PBEsol on r²SCAN geometries gives Li impurity in IrO2 (iridium dioxide) (P42/mnm) (chemical-potential range limited by precipitation of the pure elements or by vacancies forming spontaneously, without other compounds as competing phases) (remark: the same calculation in r2SCAN missed its lab check; this route is in doubt) an equilibrium activation energy of diffusion by Ir vacancies, from its most stable site (Ir-rich) of 7.32 eV and an equilibrium activation energy of diffusion by Ir vacancies, from its most stable site (O-rich) of 4.67 eV.
rev-vdW-DF2 gives the transition state for diffusion of S into the Si/Ti-terminated C54-TiSi2(131) surface (axes a < b < c, 1.4 S atoms/nm², between its most stable site on the surface and that 2.15 to 4.3 Å deep) (remark: rough, as the saddle is mainly a motion of other atoms; the saddle leads to a state with a displaced host atom) a vibrational frequency of S in the fixed host (lower of two modes across the path) of 230 cm⁻¹ and a vibrational frequency of S in the fixed host (higher of two modes across the path) of 339 cm⁻¹.
HSE06 ΔSCF on r²SCAN+rVV10 geometries gives a surface Hf atom (bonded to 4 F and O, and to N of the adsorbate; 0.1 Å above the adsorbate-free surface's top heavy atom) beside intact adsorbed Hf(NEtMe)4 on fluorinated m-HfO2(-111) at a coverage of 18.3 F atoms nm⁻² (surface coverage 0.76 nm⁻²) (remark: its lab check passed, but had no case like this; the surface is metastable, as it has a lower form; a bond of the surface opens; less sure, as electrons probably drifted into a level that the hole pulls down; less sure for a transition metal in a compound) a core-level Hf 4f7/2 binding-energy shift (relative to the substrate's own line) of 0.46 eV.
PBE0-D3(BJ)//ωB97X-D3(BJ) gives the metathesis reaction BCl(CH3)2 + Al(CH3)3 → B(CH3)3 + Al(CH3)2Cl in the gas phase (remark: not checked against measurements) an activation enthalpy at 298 K (from separated reactants, singlet path) of -26.0 kJ/mol.
r²SCAN-D4//ωB97X-D3(BJ) predicts that the gas-phase dissociative ionization e⁻ + P(NHMe)3 → P(NHMe)2 + NHMe⁺ (rearranged) + 2 e⁻ (remark: not checked against measurements) has a thermochemical threshold energy at 0 K of 9.16 eV.
r2SCAN gives an O atom (bonded to 2 In and 1 Ga; 2.96 Å from the defect) at an O vacancy with one H 2.5 Å away (charge -1; as H on metal; the missing O was bonded to 2 In, 1 Ga and 1 Zn; the metals nearest to the vacant site are In at 1.6 Å, Ga at 1.7 Å, Zn at 2.3 Å, In at 2.6 Å and In at 3.5 Å) in amorphous In-Ga-Zn-O (In:Ga:Zn = 2:3:1) (remark: such values missed their lab check; a learned potential made the glass; metals trap two of the electrons, and in HSE06 such forms are almost never as stable as charge +1) a quadrupole coupling C_Q of ¹⁷O of 4.96 MHz and a field-gradient asymmetry η of 0.67.
ωB97M-V/SMD//B3LYP-D4 predicts that the first transition state (TS1) along the pathway by which H3PO4 breaks the Ga–P bond of Ga(OH)2(H2O)-PH2 (a cluster representing GaP) in water (1 further explicit water, etchant at 1 mol/L, a path on which the metal first binds the new group; at this point: Ga-O forms) has a Ga-P Wiberg bond order (bond to the leaving group) of 0.98, an intrinsic atomic orbital charge on the central Ga of 1.10 e, an intrinsic atomic orbital charge on the leaving P of -0.17 e and a Ga-O Wiberg bond order (forming bond) of 0.16.
RPBE gives interfacial diffusion of Si at the Cu(111)/Ru(0001) coincidence interface (13:12 coincidence cell, rotation angle 16.1°, Ru strained by -2.7% and -2.7%) (remark: the same calculation in r2SCAN missed its lab check; an idealized interface) a migration barrier of the pair of substitutional Si and a vacancy on Cu sites (along [-101]) of 0.63 eV, a migration barrier of the pair of substitutional Si and a vacancy on Cu sites (along [1-21]) of 0.63 eV, a migration barrier of the Si interstitial or interstitialcy (along [-101]) of 0.81 eV and a migration barrier of the Si interstitial or interstitialcy (along [1-21]) of 0.81 eV.